crystal, symmetry, system, theory, remark, result
Hf-Ti-Cr compound Hf₄TiCr, Amm2, -, HSE, -, electronic density of states near the Fermi level (within about 0.2 eV) 0.822 states/eV per atom
KOsAlH₆ (potassium osmium aluminum hydride), P312, -, r²SCAN, doubtful, directionally averaged hole effective mass (harmonic mean) 6.229 m0
Rb₄AuH₃ (rubidium gold hydride), Fmmm, -, r²SCAN, -, CBM effective mass 0.40 m0
LaTlSe2, R-3m, -, GGA-PBEsol, -, CBM effective mass 1.02 m0
ReWMoTaSe₈, Pmm2, -, r2SCAN+D3(BJ), -, lattice parameter along the a axis 3.361 Å; cell parameter along the b axis 12.69 Å; cell parameter along the c axis 5.783 Å; mass density 8.613 g/cm^3; average nearest-neighbor distance 2.525 Å
atokite (SnPd₃), -, "(111) biaxial strain, ε = +1.5%", GGA-PBEsol, -, reflectance (589 nm) 68.77 %; 589 nm refractive index 3.220; imaginary part of the refractive index at 589 nm 4.841; 193 nm refractive index 1.416; imaginary part of the refractive index at 193 nm 1.828
SnHfReS₆ (tin hafnium rhenium sulfide), P3m1, -, TPSS, doubtful: it includes the strain energy of another functional's geometry, E_f -0.7 eV atom⁻¹
HgK₂SiTe₄, I-42m, under uniaxial strain of +0.75% in the [001] direction, r²SCAN, doubtful, directionally averaged hole effective mass (harmonic mean) 0.779 m0
Lu-Zr-Ag compound Lu₄ZrAg₅, P4/mmm, -, GGA-PBEsol, without LO-TO splitting, top zone-centre optical mode 150 cm^-1
Pt-Ni compound Pt₇Ni₅, Pmm2, "(010) biaxial strain, ε = +2%", HSE, -, electronic density of states near the Fermi level (within about 0.4 eV) 0.360 states/eV per atom; spin polarisation near the Fermi level -12.35 %; max. atomic spin moment m_s 1.344 μ_B
iron (Fe), Fm-3m, under uniaxial strain of +1% in the [111] direction, rMS-RPBEl, -, electronic density of states near the Fermi level (within about 0.2 eV) 0.975 states/eV per atom; avg. Fermi velocity v_F 3.832 10⁵ m/s; spin polarisation near the Fermi level -68.63 %
Ti-Nb-Co-Pt compound TiNbCo₅Pt, Pmm2, -, r²SCAN, -, electronic density of states near the Fermi level (within about 0.2 eV) 0.693 states/eV per atom; Hill-averaged shear modulus G_H 145.4 GPa; modulus of elasticity (Hill average) 365.9 GPa; Poisson's ratio (Voigt–Reuss–Hill average) 0.258; longitudinal sound velocity v_l (polycrystalline) 6.413 km/s; transverse sound velocity v_t of the polycrystalline aggregate 3.662 km/s
WSi (tungsten silicide), P2₁3, -, LDA, -, electronic density of states near the Fermi level (within about 0.2 eV) 0.581 states/eV per atom
Co-Cu compound Co₂Cu₇, P-31m, -, r²SCAN, -, volume per atom 11 Å³/atom
CuS₂C₂O₆F₆, P-1, under uniaxial strain of -1.5% in the [010] direction, LDA+U, -, max. atomic spin moment m_s 0.713 μ_B
CaZnSi (calcium zinc silicide), P6₃/mmc, "(0001) biaxial strain, ε = -0.75%", r²SCAN, -, volume per atom 21 Å³/atom